Computed values

Formula, Space group, System, measured, Functional, Remark, Calculated band gap [eV]
TlAu₃O₂, P3̄m1, -, -, HSE06@PBE, -, 1.32
In₄S₅Se, C2, at 4 GPa, -, GW (G0W0@PBEsol), -, 0.88
In₅GaP₆, P4̄m2, -, -, HSE06@PBE, -, 1.46
NbWMo₂, Pm, +3% biaxial strain in the (001) plane, -, DFT-PBEsol, -, 0.00
In₃BN₄, P3m1, -, -, DFT-HSE06, -, 1.00
LaAlY₂O₆, P3m1, on the lattice of LaScY2O6, -, DFT-PBE, -, 2.77
BaFe₂TiO₆, R3, "+2% uniaxial strain along [0001], other dimensions held", -, DFT-PBEsol, -, 0.64
NbFeN₂, P4̄m2, -, -, DFT-PBE, doubtful, 0.00
Pb₂Hg₂SeTe₃, Cm, +2.4% uniaxial strain along [010], -, HSE06@PBE, -, 1.07
ScAlCO, P63mc, -, -, DFT-HSE06, -, 2.25
zinc-blende InAs, -, +1% biaxial strain in the (110) plane, "unstrained InAs (sphalerite, F-43m): band gap 0.36 eV (at Γ)", AM05, -, 0.00
MnPtNi₂, Pmmm, -1% uniaxial strain along [001], -, DFT-PBE, -, 0.00